Calculated properties

* α-quartz SiO2(0001) with 9.7 geminal silanols per nm², etch step (*O)Si(OH)3 + H2O(g) + H2O(g) → *OH + H2O(g) + Si(OH)4(g) (H2O breaking the last Si-O back bond, with a second H2O as the proton's relay; once the site has reacted with 1 H2O), 1.44 nm² cell: HSE06-D3(BJ)//r2SCAN+rVV10 with a CCSD(T) cluster correction (remark: not checked against measurements; a better way to the gas may need less) energy cost of releasing both volatile products from the surface into the gas phase 2.13 eV